First-principles data

1. CaW2O6(100) surface in Pmn21, outermost layer 2 O, subsurface 2 W: r²SCAN work function φ 2.56 eV
2. ZrCoSi in Pnma, (100) surface, ending in half a plane of Zr over Co: r²SCAN work function φ 2.69 eV
3. Eu2Os3B5(001) surface in C2, outermost layer B, subsurface Os: r²SCAN work function φ 5.82 eV
4. CaAu3Al7(11-23) surface in R-3c, outermost layer Al, subsurface Ca: r²SCAN work function φ 4.04 eV
5. GdRh2 in Fd-3m, (111) surface, ending in Gd over 3 Rh: r²SCAN work function φ 2.19 eV
6. clathrate-I Ba4Cu3Ge20(100) surface, outermost layer half a plane of Ge, subsurface 6 Ge: r²SCAN work function φ 4.71 eV
7. Ca2RhCuIn(110) surface in Imm2, outermost layer Ca, subsurface RhCu: r²SCAN work function φ 2.49 eV
8. La5Sn3O(001) surface in I4/mcm, outermost layer half a plane of SnO, subsurface 2 La: r²SCAN work function φ 3.41 eV
9. Ni7PtSi8(-111) surface in P-1, outermost layer 2 Si, subsurface 2 Ni and Ni2Si2: r²SCAN work function φ 4.68 eV
10. ErTiSi(001) surface in P4/nmm, outermost layer Er, subsurface Si: r²SCAN work function φ 2.83 eV
11. Sc6Pd5Ge(011) surface in Immm, outermost layer half a plane of Ge, subsurface Sc: r²SCAN work function φ 3.51 eV
12. NiPt8(100) surface in I4/mmm, outermost layer 3 Pt, subsurface 3 Pt: r²SCAN work function φ 5.38 eV
13. Fe2MnGe(111) surface in P4/mmm, outermost layer Fe2MnGe, subsurface Fe2MnGe: r²SCAN work function φ 4.45 eV
14. BaYMn2O5 in P4/mmm, (101) surface, ending in half a plane of Ba over O: r²SCAN work function φ 2.47 eV
15. Mg4Pt3Au(001) surface in P4/mmm, outermost layer half a plane of Au, subsurface Mg: r²SCAN work function φ 4.33 eV
16. Hf3GaN(001) surface in Cmcm, outermost layer HfGa, subsurface Hf: r²SCAN work function φ 3.98 eV